Computed values

When a (001)-oriented orthorhombic Bi2LaSb2 surface (space group Cmcm) (9.5 Å slab) is calculated with DFT-PBEsol, the surface energy is 0.52 J/m².
We ran DFT-r2SCAN on a (110)-oriented tetragonal RhW surface (space group P4/mmm) (5.8 Å slab) and found that its surface energy is 3.39 J/m².
When a (001)-oriented orthorhombic CoGeZr surface (space group Pnma) (10.7 Å slab) is calculated with SOGGA (remark: doubtful: it includes the strain energy of another functional's geometry), the surface energy is 2.73 J/m².
When a (11-20)-oriented trigonal IrKS2 surface (space group P-3m1) (7.3 Å slab) is calculated with optB88-vdW (remark: doubtful: it includes the strain energy of another functional's geometry), the surface energy is 1.05 J/m².
We ran r2SCAN+D3(BJ)-ATM on the (10-10) surface of BaRuV2O8 (space group P-3m1) (14.3 Å film) (remark: doubtful: it includes the strain energy of another functional's geometry) and found that its surface energy is 1.44 J/m².
When a (100)-oriented tetragonal Ag8Ga surface (space group I4/mmm) (8.5 Å slab) is calculated with SevenNet-l3i5 (machine-learned potential), the surface energy is 0.85 J/m².
When a (110)-oriented tetragonal Al2Co3Mo surface (space group P4/mmm) (7.7 Å slab) is calculated with MACE-MPA-0 (machine-learned potential), the surface energy is 2.25 J/m².
When a (001)-oriented monoclinic Hf2Ni2Zn3 surface (space group C2/m) (11.6 Å slab) is calculated with HISS+SOC (remark: doubtful: it includes the strain energy of another functional's geometry), the surface energy is 1.68 J/m².
We ran PET-OMat-S (machine-learned potential) on a (0001)-oriented rhombohedral Al2Ga2Rh3 surface (space group R-3m) (20.2 Å slab) and found that its surface energy is 1.00 J/m².
We ran optB86b-vdW on the (110) surface of TiRhCuSn (space group F-43m) (8.8 Å film) (remark: doubtful: it includes the strain energy of another functional's geometry) and found that its surface energy is 1.64 J/m².
We ran r2SCAN+SOC on a (11-20)-oriented rhombohedral C4V3Zr surface (space group R-3m) (4.5 Å slab) (remark: doubtful: it includes the strain energy of another functional's geometry) and found that its surface energy is 3.14 J/m².
When a (110)-oriented gamma-CuI surface (space group F-43m) (6.3 Å slab) is calculated with DFT-r2SCAN, the surface energy is 0.10 J/m².